Computed values

Q: What does r²SCAN+SOC give for LuAlO3 in Pnma?
A: The valence-band spin-orbit splitting Δ_SO is 0.058 eV, the spin-splitting energy ΔE (VB) is 0.00 meV, the k-linear spin-splitting coefficient of the valence band is 0.00 eV Å, the spin splitting Δ_CB is 0.00 meV and the conduction-band spin-splitting coefficient α is 0.00 eV Å.

Task: estimate the r²SCAN+rVV10 result for Y4AlTeSe2 in P2/m.
Answer: L* value 67, a* (CIELAB colour) 2, b* value 7 and C* (CIELAB color) 7